DFT results

bare Si(100)-p(2x2) slab with buckled dimers compared with an amorphous Al$_2$O$_3$ slab terminated by 7.2 OH per nm², initial uptake of SiH4 with no inhibitor, at 10 Pa precursor by transition-state theory on optB88-vdW//r2SCAN+rVV10 (no better than guessing on published processes) (remark: r2SCAN+rVV10 missed its lab check on sticking probabilities; first steps on ideal surfaces, not a film's selectivity; one patch of a glass that a learned potential made; the limits are for a further step that takes 1 s or no time; the slab has a lower form; this approach missed its lab check on selectivity; uptake on Al2O3 is rough) => log10(uptake rate on bare Si / uptake rate on Al$_2$O$_3$) at 600 °C (lower bound) 1.3, upper bound of log₁₀ of the uptake rate on bare silicon relative to Al$_2$O$_3$ at 600 °C 2.4